DFT results

Within r2SCAN+U, ZnFeTi(PO$_{4}$)$_{3}$ [R3c] is found to have an average Bader volume of Zn of 10.1 Å3, an average Bader volume of Fe of 7.3 Å3, an average Bader volume of Ti of 6.9 Å3, an average Bader volume of P of 2.8 Å3 and an average Bader volume of O of 15.1 Å3.